Computed values

compound	symmetry	system	method	ionization potential [eV]
FeO(10-1) surface	C2/c, no. 15	outermost layer FeO, subsurface FeO, from the bulk band edges	r2SCAN+U	4.2
CdMgTe2(110) surface	I-42d, no. 122	outermost layer CdMgTe2, subsurface CdMgTe2, from the bulk band edges	r2SCAN+rVV10	5.9